Simulation summary

rhombohedral Sn$_{2}$AsTe in R$\bar{3}$m, rhombohedral; optB86b-vdW; frequency of the lowest Γ-point optical mode (negative values denote imaginary frequencies): 51.68 cm-1
TiCrRu5Ir in Amm2, at 12 GPa; PET-OMat-S (machine-learned potential); frequency of the lowest Γ-point optical mode (negative values denote imaginary frequencies): 108.4 cm-1
tetragonal HfZrMoZn in P4mm, tetragonal; SevenNet-0 (machine-learned potential); frequency of the lowest Γ-point optical mode (negative values denote imaginary frequencies): 93.56 cm-1
monoclinic lutetium titanate (Lu$_{2}$Ti$_{2}$O$_{7}$) in C2/m, monoclinic, ε_[001] = +1.5%, uniaxial; PET-OMat-S (machine-learned potential); frequency of the lowest Γ-point optical mode (negative values denote imaginary frequencies): 102.0 cm-1
Ge2Sn4Se5Te in P3m1; MACE-MPA-0 (machine-learned potential); frequency of the lowest Γ-point optical mode (negative values denote imaginary frequencies): 24.44 cm-1
hexagonal Hf$_{2}$SiO in P6$_{3}$/mmc, hexagonal, biaxially strained by +1% in the (0001) plane; HSE06; frequency of the lowest Γ-point optical mode (negative values denote imaginary frequencies): 58.99 cm-1
orthorhombic BeZnSe$_{2}$ in Pna2$_{1}$, orthorhombic; PBEsol; frequency of the lowest Γ-point optical mode (negative values denote imaginary frequencies): 65.89 cm-1; relative permittivity ε$_{r}$ (electronic contribution, averaged over directions): 6.683; static refractive index n(0) averaged over directions: 2.585
tetragonal SrRhSn in P4/nmm, tetragonal; SevenNet-l3i5 (machine-learned potential); frequency of the lowest Γ-point optical mode (negative values denote imaginary frequencies): -38.57 cm-1
cubic SrCaAgSb in F$\bar{4}$3m, cubic; AM05; frequency of the lowest Γ-point optical mode (negative values denote imaginary frequencies): 64.40 cm-1
rhombohedral Pt$_{4}$S$_{7}$Te in R3m, rhombohedral; r2SCAN; frequency of the lowest Γ-point optical mode (negative values denote imaginary frequencies): 84.35 cm-1
tetragonal Cs$_{3}$RbS$_{2}$ in P$\bar{4}$m2, tetragonal; optPBE-vdW; frequency of the lowest Γ-point optical mode (negative values denote imaginary frequencies): 38.71 cm-1
monoclinic Li$_{2}$MgThTe$_{4}$ in P2/m, monoclinic; PBEsol; frequency of the lowest Γ-point optical mode (negative values denote imaginary frequencies): 42.15 cm-1
cubic LiRu$_{2}$Si in Fm$\bar{3}$m, cubic; PBEsol; frequency of the lowest Γ-point optical mode (negative values denote imaginary frequencies): 188.3 cm-1
rhombohedral Sn$_{2}$Si$_{2}$Ge in R3m, rhombohedral, ε_[0001] = -1.6%, uniaxial; PBEsol; frequency of the lowest Γ-point optical mode (negative values denote imaginary frequencies): 34.41 cm-1
rhombohedral VTiCN in R3m, rhombohedral, under 7.5 GPa pressure; HSE06; frequency of the lowest Γ-point optical mode (negative values denote imaginary frequencies): 207.9 cm-1
NbMoAg2Al4 in P-4m2; PBEsol; frequency of the lowest Γ-point optical mode (negative values denote imaginary frequencies): 85.15 cm-1; phonon-limited basal-plane resistivity at 300 K: 49.32 μΩ·cm; phonon-limited resistivity along the c axis at 300 K: 49.03 μΩ·cm; λ$_{ep}$: 0.626; mean free path of electrons at 300 K: 3.711 nm